Computed values

* NaIr3O9 in P-3m1: r²SCAN spin polarisation of the current, negative for the minority spin -75 %, lowest plasma frequency of any direction 2.30 eV, highest plasma frequency of any direction 2.60 eV, resistivity times mean free path 30.7 10⁻¹⁶ Ω m², resistivity times mean free path, along the best axis 27.7 10⁻¹⁶ Ω m², resistivity times mean free path, along the worst axis 32.5 10⁻¹⁶ Ω m²
* Na$_{2}$MgO$_{2}$ in #62: HSE06 theoretical band gap 3.8 eV